compound & symmetry & method & shear modulus [GPa] & Young's modulus [GPa] \\
\hline
(H3O)UVO6 & P21/c & r2SCAN+rVV10 & 24 & 60 \\
magnesium hafnium nitride (MgHf3N4) & Pm-3m & r²SCAN & 191 & 460 \\
strontium titanium oxide (Sr3Ti2O6) & I4/mmm & r²SCAN & 74 & 186 \\
lead titanium oxide (Pb2Ti3O8) & C2/m & r2SCAN+U & 38 & 98 \\